Simulation summary

compound, space group, system, method, result
Sr5As2S2, Pnma, -, r²SCAN, heat of formation -1.80 eV atom⁻¹
zirconium cobalt germanide ZrCo3Ge3, P2_1/m, ISPIN = 1, r²SCAN, heat of formation -0.14 eV atom⁻¹
calcium magnesium telluride CaMgTe2, R-3m, -, derived from diffusion Monte Carlo on cohesion (with LDA's fixed nodes) and from the RPA on formation and cohesion (on r2SCAN's orbitals), RPA underbinding in the cohesive energy 0.27 eV atom⁻¹
Er-Mo compound ErMo3, P4/n, -, r²SCAN, heat of formation 0.10 eV atom⁻¹